Simulation summary

| formula | case | functional | remark | E_B(Hf 4f7/2) (adsorbate-free surface E_vac = 0, calibrated to one experimental line) [eV] |
|---|---|---|---|---|
| clean m-HfO2(001) | surface Hf atom (bonded to 5 O, and to N of the adsorbate; 0.8 Å below the adsorbate-free surface's top heavy atom) beside intact adsorbed aniline, at a coverage of 0.95/nm² | PBEsol ΔSCF on r²SCAN+rVV10 geometries | its lab check passed, but had no case like this; the surface is metastable, as it has a lower form; its calibration, in a metal, may not carry over; less sure for a transition metal in a compound | 21.71 |